SnZrPb$_2$O$_6$ (space group Cm) / PBEsol / direction-averaged hole mass m$_h$ (harmonic mean) 0.656 m_e / energy difference ΔE with respect to the P4mm phase -6.81 meV per atom
CdCa$_3$Rb$_4$Cl$_{12}$ (space group Im$\bar{3}$m), +0.75% uniaxial strain parallel to [001] / PBEsol (remark: doubtful) / direction-averaged hole mass m$_h$ (harmonic mean) 1.537 m_e
ordered Hg$_{0.5}$Zn$_{0.5}$S (space group P3m1) / PBEsol / direction-averaged hole mass m$_h$ (harmonic mean) 0.172 m_e
W2MoS6, sheet / GLLB-SC / direction-averaged hole mass m$_h$ (harmonic mean) 0.452 m_e